We ran ωB97X-D3(BJ) on gaseous Mg(allyl)⁺ (singlet, cation of: (allyl)magnesium) and found that its Mg Hirshfeld charge is 1.00 e and its Hirshfeld charge of the allyl group is 0.00 e.

When gaseous MgCl(OiPr)⁻ (doublet, anion of: chloro(isopropoxo)magnesium) is calculated with ωB97X-D3(BJ), the Mg Hirshfeld charge is 0.06 e, the Cl Hirshfeld charge is -0.50 e, the Hirshfeld charge of the isopropoxy group is -0.57 e, the Hirshfeld spin density on Mg is 0.91, the Hirshfeld spin density on Cl is 0.05 and the Hirshfeld spin population of the OiPr group is 0.04.

When gaseous Mg(O2CH)2 (name: bis(formato)magnesium) is calculated with ωB97X-D3(BJ), the Mg Hirshfeld charge is 0.71 e and the Hirshfeld charge on each formato ligand is -0.35 e.

When gaseous MgCpBr⁻ (doublet, anion of: bromo(cyclopentadienyl)magnesium) is calculated with ωB97X-D3(BJ), the Mg Hirshfeld charge is 0.11 e, the Cp ligand charge (Hirshfeld) is -0.58 e, the Br Hirshfeld charge is -0.52 e, the Hirshfeld spin density on Mg is 0.75, the Hirshfeld spin density on the cyclopentadienyl ligand is 0.17 and the Hirshfeld spin density on Br is 0.08.

When gaseous Mg(SiH3)Cl (name: chloro(silyl)magnesium) is calculated with ωB97X-D3(BJ), the Mg Hirshfeld charge is 0.58 e, the Hirshfeld charge of the silyl group is -0.20 e and the Cl Hirshfeld charge is -0.38 e.

We ran ωB97X-D3(BJ) on gaseous Mg(thd)2 (name: bis(2,2,6,6-tetramethyl-3,5-heptanedionato)magnesium) and found that its Mg Hirshfeld charge is 0.57 e and its Hirshfeld charge on each 2,2,6,6-tetramethyl-3,5-heptanedionato ligand is -0.29 e.

We ran ωB97X-D3(BJ) on gaseous MgI(NH2) (name: amidoiodomagnesium) and found that its Mg Hirshfeld charge is 0.64 e, its I Hirshfeld charge is -0.31 e and its net Hirshfeld charge on the amido (NH2) group is -0.34 e.